Calculations on trigonal RbBi2F7 (space group #164) with hybrid DFT (HSE06) yield a calculated bandgap energy of 6.34 eV. Calculations on orthorhombic K4ScCr2F12 (space group #43) with r²SCANh yield a calculated bandgap energy of 2.62 eV. With r²SCAN+U, we obtain for cubic KBaWMoO6 (space group #216) a calculated bandgap energy of 1.17 eV. Calculations on hexagonal Li5AgAs2 (space group #187) with r²SCAN+rVV10 yield a calculated bandgap energy of 0.00 eV. Calculations on rhombohedral NaTlF2 (space group #166) with hybrid DFT (HSE06) yield a calculated bandgap energy of 3.28 eV. Calculations on Li2YScO4 (space group P4122) with DFT (r2SCAN) yield a calculated bandgap energy of 4.88 eV. With HSE06+D3, we obtain for tetragonal CsLa2Br4Cl (space group #127) a calculated bandgap energy of 0.68 eV. With hybrid DFT (HSE06), we obtain for Ta2O5 (space group C2/m) a calculated bandgap energy of 3.83 eV. Experimentally, Ta2O5 (phase not stated) has a band gap of 4.0 eV. With DFT (r2SCAN), we obtain for Ce2BiN2 (space group I4/mmm) a calculated bandgap energy of 0.00 eV. With r²SCAN+U, we obtain for rhombohedral AlVMo2O6 (space group #148) a calculated bandgap energy of 1.25 eV. Calculations on RuP (space group P213) (no spin) with DFT (r2SCAN) yield a calculated bandgap energy of 0.00 eV. Calculations on CsCl-type TlBr (space group #221) with hybrid DFT (HSE06) yield a calculated bandgap energy of 2.46 eV. Measurements on TlBr (Pm-3m) find a band gap of 2.8 eV.